We ran r2SCAN on Zr2Co12P7 [P-6] and found that its density of electronic states g(E) within roughly 0.4 eV on either side of the Fermi level is 0.420 states/eV per atom, its spin polarisation near the Fermi level is 14.78 % and its largest local spin magnetic moment μ_spin is 1.271 Bohr magnetons.
We ran HSE06 on a neutral O interstitial in Rh3Pt [I4/mmm] (32-atom cell) and found that its density of electronic states g(E) within roughly 0.4 eV on either side of the Fermi level is 0.997 states/eV per atom.
When a neutral v_La center in La2Pt4CuSi3 [C222] (cell size N_atoms = 40) is calculated with r2SCAN (remark: doubtful), the density of electronic states g(E) within roughly 0.4 eV on either side of the Fermi level is 0.525 states/eV per atom.
We ran PBEsol on a neutral Va_V center in V2Ru3 [I4/mmm] (cell size N_atoms = 25) and found that its density of electronic states g(E) within roughly 0.4 eV on either side of the Fermi level is 0.881 states/eV per atom.